With CCSD(T)//ωB97X-D3(BJ), we obtain for dissociative electron capture by gaseous LaO(OH) to give La(OH)⁻ and atomic oxygen (remark: not checked against measurements) a thermodynamic threshold energy at 0 K of 6.67 eV.
Calculations on the gas-phase oxidative addition of HCl to RhH(CO)3 to form RhH2Cl(CO)3 with PBE0-D3(BJ)//ωB97X-D3(BJ) (remark: the same calculation in ωB97M-V missed its lab check on activation energies) yield an activation enthalpy at 298 K relative to the separated reactants on the singlet surface of 43.1 kJ/mol.
Calculations on H in an interstitial position in baddeleyite-type HfO2 (net magnetization 1 μB (q = 0), 0 μB (q = -1)) with r2SCAN meta-GGA (remark: one charge is never the lowest (negative U); the host also self-traps holes; such energies were too low in their lab check) yield an Eem for hole capture at q = -1 (vertical, if radiative) of 0.50 eV and a vertical optical ionization energy, hole to the valence band, initial charge state 0 of 3.90 eV.
With HSE06 ΔSCF on r2SCAN+rVV10 geometries, we obtain for an N atom (in a molecule with no bond to the surface; bonded to 2 H and C; accepting an H bond from O, donating an H bond to O) of intact adsorbed aniline on silicon (100) surface (2×1) whose dimers each carry one hydrogen atom and one OH group, with all the groups on the same side of the row (areal coverage of 0.85 per square nanometer) a BE(N 1s) relative to E_vac of the surface prior to adsorption (single-line experimental calibration) of 404.37 eV.
With ωB97M-V//ωB97X-D3(BJ), we obtain for the gas-phase dissociative ionization e⁻ + ZnMe(CH2tBu) → Zn(CH2tBu)⁺ + CH3 + 2 e⁻ (remark: not checked against measurements) a thermodynamic threshold energy at 0 K of 9.88 eV.
Calculations on 1L CuInP2S6 (CuInP2S6 structure type) (biaxially strained by +4%, optimized starting from a polar structure, up-polarized) with r2SCAN+rVV10 (remark: not checked against measurements) yield a computed Eg of 1.6 eV.
Calculations on the reaction C4H12NSi* + H2 → C4H13NSi + H* at a full inhibitor layer of bis(dimethylamino)dimethylsilane (bound by SiMe2(NMe2)2 → SiC4H12N* + C2H6N*; 1.3 per nm²) on bare W(110) (1.48 nm² cell) with rev-vdW-DF2//r2SCAN+rVV10 (remark: r2SCAN+rVV10 missed its lab check on layers' densities and losses; the products lie above the transition state; the saddle covers only an earlier part of the step; the saddle may be that of another motion) yield a reaction barrier from the adsorbed state of 0.22 eV and a transition-state energy referenced to the reactants at infinite separation of 0.17 eV.
Calculations on the gas-phase dissociative electron attachment e⁻ + SiF(OMe) → SiF + OCH3⁻ with B2GP-PLYP-D3(BJ)//ωB97X-D3(BJ) (remark: not checked against measurements) yield a thermodynamic threshold energy at 0 K of 3.47 eV.
With HISS, we obtain for an O monovacancy in hexagonal La2O3 (6-coordinate O site, mean O–La bond length 2.73 Å, spin-only moments 0 μB (charge +2) and 1 μB (charge +1), charge +2 in a higher-lying local minimum) (remark: the host also self-traps holes; such values missed their lab check) an Eem for hole capture at q = +1 (vertical, if radiative) of 2.68 eV and a vertical optical ionization energy, hole to the valence band, initial charge state +2 of 4.65 eV.
With harmonic transition-state theory on optB88-vdW//rev-vdW-DF2, we obtain for the reaction Ti(CH3)Cl2* → TiCl2* + CH3* on Si-terminated C49-TiSi2(021) (axes a < c < b) (remark: the same calculation in rev-vdW-DF2 missed its lab check on barriers; the surface itself rearranges) a log10 of the forward rate constant in s⁻¹ at 200 °C of 10.8, a log10 of the forward rate constant in s⁻¹ at 300 °C of 11.2 and a log10 of the forward rate constant in s⁻¹ at 400 °C of 11.5.
Calculations on the aqueous cleavage of the Si-Cl bond of Si(OH)3-Cl by HF (3 further explicit waters, etchant at 1 mol/L, an alternative to the lowest path found, associative path) with DLPNO-CCSD(T)/CBS//B3LYP-D4 plus ωB97M-V/SMD solvation (remark: this method missed its lab check) yield an effective activation Gibbs energy at 25 °C (maximum rise above the lowest preceding minimum, reactants included) of 54.6 kJ/mol.
Calculations on HfCl4 adsorbed on the clean m-ZrO2(001) surface (associative (non-dissociative) adsorption at 0.93 nm⁻²) with HSE06-D3//r2SCAN+rVV10 (remark: not checked against measurements; partly dissociated, with a bond stretched by over 18%; the surface is metastable, as it has a lower form; a bond of the surface opens) yield an adsorption energy (negative if bound) of -4.67 eV.
With r2SCAN-D4//ωB97X-D3(BJ), we obtain for the gas-phase DI channel e⁻ + CrF2 → 2e⁻ + CrF⁺ + F (remark: not checked against measurements) a thermodynamic threshold energy at 0 K of 13.46 eV.
With ωB97M-V without VV10//ωB97X-D3(BJ), we obtain for gaseous SiCpH3 (name: (cyclopentadienyl)silane) a dipole moment of 0.36 D.
With HSE06 on r2SCAN geometries, we obtain for the Ia-3 phase of In2O3 in which hydrogen substitutes for 4.17% of the oxygen atoms (1.9×10²¹ dopants per cm³) (neutral dopants in a periodic supercell, undoped r2SCAN lattice parameters, without SOC) (remark: not checked against measurements) a computed mean energy of the in-gap impurity band above the valence band maximum of 0.06 eV, a computed lower edge of the in-gap impurity band relative to the VBM of 0.02 eV, a computed E_top − E_VBM for the impurity band in the gap of 0.090 eV, an occupancy of the in-gap impurity band of 100 %, a weight of the in-gap impurity states on the H site of 10 % and a contribution of the atoms neighboring H to the in-gap impurity band of 7 %.
With PBEsol ΔSCF on HSE06 geometries, we obtain for a Si atom (bonded to 4 O at 1.58 to 1.81 Å; 3.3 Å from the defect's centre; 1.3 Å into the amorphous SiO2 from the Si/SiO2 interface at the channel's upper face) at a Si dangling bond (backed by three Si, a centre of the Pb family) (charge +1; 0.5 Å into the Si from the Si/SiO2 interface at the channel's upper face) in a stack of HfO2/SiO2 on Si(110) (remark: atoms' shifts narrowly missed their lab check; one small model of the interface; the frozen core made Si's shifts 12% too large in test molecules; includes this model's interface dipole) a binding-energy shift of the Si 2p photoemission line from its mean position in the defect-free Si interior of 3.44 eV, an initial-state (IS) core-level shift ΔEIS of Si 2p, with the mean binding energy inside the defect-free silicon taken as zero of 1.94 eV and a final-state component of the Si 2p CLS (vs. defect-free Si interior average) of 1.50 eV.
Calculations on a Si atom (bonded to 4 O at 1.59 to 1.77 Å; 3.3 Å from the defect's centre; 2.0 Å into the amorphous SiO2 from the interface) at an O vacancy (charge +2; 1.2 Å into the amorphous Al2O3 from the interface) in a stack of amorphous Al2O3/amorphous SiO2 heterostructure with PBEsol ΔSCF on HSE06 geometries (remark: atoms' shifts narrowly missed their lab check; one small model of the interface; includes a wider rearrangement of the stack; the frozen core made Si's shifts 12% too large in test molecules) yield a Si 2p core-level shift with respect to the mean binding energy in the interior of a-SiO2 without the defect of 2.03 eV, an initial-state term of the Si 2p XPS chemical shift, measured from the mean peak position within the amorphous SiO2 layer of the model without the defect of 2.26 eV and a screening contribution to the Si 2p binding-energy shift with respect to the average inside the a-SiO2 without the defect of -0.23 eV.
With optB88-vdW//rev-vdW-DF2, we obtain for the surface reaction CH3C(CH2)OH_ads → CH3C(CH)OH_ads + H_ads on single-crystal Ru(10-11) (remark: the same calculation in rev-vdW-DF2 missed its lab check) an activation barrier relative to the adsorbed reactant of 0.36 eV and a saddle-point energy with respect to the gaseous reactant of -1.30 eV.
Calculations on the aqueous cleavage of the B-N bond of B(OH)2-NHB(NH2)2 (a cluster model of boron nitride) by HF (3 additional explicit water molecules, 1 M etchant, associative mechanism) with ωB97M-V/C-PCM//B3LYP-D4 (remark: this method missed its lab check) yield a ΔG(separated reactants → reactant complex) at 25 °C of 22.0 kJ/mol, a Gibbs free energy change at 25 °C from the separated reactants to transition state 1 (B-F bond-forming step) of 70.4 kJ/mol, a ΔG of the adduct intermediate with respect to the separate reactants at 25 °C of -3.2 kJ/mol, a Gibbs free energy of TS2 (B–N bond cleavage) relative to the separated reactants at 25 °C of 14.8 kJ/mol and a product-complex free energy at 25 °C, referenced to the free reactants of -9.9 kJ/mol.
Calculations on hafnium cobalt silicide (HfCo2Si2) (#139) (single-crystalline, (110) top surface, I ∥ [1-10], specularity parameter p = 0 at all surfaces) with r2SCAN + a Boltzmann size-effect model (remark: not checked against measurements; its bulk resistivity comes from a calculation that missed its lab check) yield a resistivity at 295 K for a film thickness of 5 nm of 29.4 micro-ohm cm, a resistivity at 295 K for a film thickness of 10 nm of 24.0 micro-ohm cm and a resistivity at 295 K for a film thickness of 20 nm of 20.8 micro-ohm cm.
Calculations on a surface N atom (bonded to 3 Al, and to Ru of the adsorbate; level with the adsorbate-free surface's top heavy atom; one of 2 alike) beside intact adsorbed RuCp2 on clean (10-10)-oriented AlN surface (areal coverage of 1.08 per square nanometer) with PBEsol ΔSCF on r2SCAN+rVV10 geometries (remark: its lab check passed, but had no case like this; partly dissociated, with a bond stretched by over 18%) yield a BE(N 1s) relative to E_vac of the surface prior to adsorption (single-line experimental calibration) of 401.09 eV and a N 1s core-level shift with respect to the substrate line of -0.26 eV.
With rev-vdW-DF2, we obtain for an antiparallel bilayer of SnS2 in AbC CbA stacking (under a vertical pressure of 4 GPa, sites lettered from the bottom, anions in capitals) (remark: not checked against measurements; sensitive to the choice of valence shells) an energy (enthalpy) measured from the AbC AcB registry of 299.82 meV per unit cell and a van der Waals gap (distance between facing atomic planes) of 3.255 Å.
Calculations on an O atom (bonded to 1 In and 2 Ga at 1.86 to 2.13 Å) in InGaZnO4 in a low-density amorphous state at 5.53 g/cm³ (pristine structure from quench run 3) with r2SCAN meta-GGA (remark: such values missed their lab check; a learned potential made the glass) yield an oxygen-17 quadrupolar coupling C_Q of 6.43 MHz and an EFG tensor asymmetry of 0.20.
Calculations on the reaction Al* + 3 F* + 2 Sn(acac)2(g) → Al vacancy + AlF(acac)2(g) + 2 SnF(acac)(g) at a top Al atom (originally bonded to 2 O and 2 F) on non-crystalline Al2O3 with 7.2 F atoms per square nanometre (1.11 nm² surface cell) with rev-vdW-DF2//r2SCAN+rVV10 (remark: r2SCAN+rVV10 missed its lab check on which materials etch; one patch of a glass that a learned potential made; the surface is metastable, as it has a lower form) yield a total reaction energy per atom removed of 1.37 eV.
Calculations on the gas-phase reaction TiCp2Cl2 + SiH4 → TiCp2HCl + SiH3Cl with CCSD(T)//PBE0-D3(BJ) (remark: not checked against measurements) yield a ΔH_298K for the reaction of 33.3 kJ/mol.
Calculations on (1-ethyl-1,4-cyclohexadiene)(ethylbenzene)ruthenium adsorbed on a full inhibitor layer of ethanol (bound by EtOH → C2H5O* + ½ H2; 6.7 per nm²) on bare TiN(100) (1.78 nm² cell, gas at 10 Pa) with transition-state theory on optB88-vdW//r2SCAN+rVV10 (remark: not checked against measurements; its electronic state is in doubt; with estimated vibrations) yield a lg θeq for molecular adsorption at 250 °C, with no reactions considered of -8.3.
With r2SCAN meta-GGA, we obtain for Ag in an interstitial position in quartz (SiO2) (#154) (ground-state structure at each charge state q) (remark: not checked against measurements) a relaxation volume for q = +2, EF at the VBM of 9.2 Å^3 and a relaxation volume for q = +2, EF at the CBM of 39.0 Å^3.
Calculations on the reaction CH2NH* → CHNH* + H* on Ir(111) with harmonic transition-state theory on optB88-vdW//rev-vdW-DF2 (remark: the same calculation in rev-vdW-DF2 missed its lab check on barriers; the saddle has no imaginary mode on a rigid slab) yield a log10 of the forward rate constant in s⁻¹ at 200 °C of 6.5, a log10 of the forward rate constant in s⁻¹ at 300 °C of 7.7, a log10 of the forward rate constant in s⁻¹ at 400 °C of 8.6, a log10 of the reverse rate constant in s⁻¹ at 300 °C, per site at unit coverages of 4.3 and a log10 of the reactive uptake coefficient per gas-surface collision at T = 300 °C of 0.0.
With r2SCAN+rVV10//rev-vdW-DF2, we obtain for molybdenum chloride (MoCl5) (#2) (remark: not checked against measurements; has imaginary modes; open d shells are described poorly without a U) a heat of formation at 298 K from solid molybdenum and Cl2 gas at 1 bar, with harmonic phonons of -1.085 eV per atom.
Calculations on gaseous AlMe3(NMe3) (name: trimethyl(trimethylamine)aluminium) with ωB97M-V//ωB97X-D3(BJ) yield a change in cation energy upon geometry optimization from the neutral structure of -0.98 eV.
Calculations on the reaction H2(g) + Cl* → H* + HCl(g) (exchange with a surface group; the two bonds swap partners) at a surface Si atom on Cl-passivated Si0.5Ge0.5(001)-(2×1) strained to the Si lattice constant (−2.0%) (2.36 nm² surface cell) with transition-state theory on ωB97M-V//r2SCAN+rVV10 (remark: not checked against measurements; one random arrangement of the alloy) yield a log rate (base 10, s⁻¹ per free site) with the gas at 1 Torr as the initial state, at 400 °C of -11.2, a log rate (base 10, s⁻¹ per free site) with the gas at 1 Torr as the initial state, at 600 °C of -7.6, a log rate (base 10, s⁻¹ per free site) with the gas at 1 Torr as the initial state, at 800 °C of -5.4 and a log rate (base 10, s⁻¹ per free site) with the gas at 1 Torr as the initial state, at 1000 °C of -3.8.
With ωB97X-D3(BJ), we obtain for gaseous SiFClI⁻ (singlet, anion of: chlorofluoroiodosilyl radical) a zero point energy (ZPE) of 0.123 eV.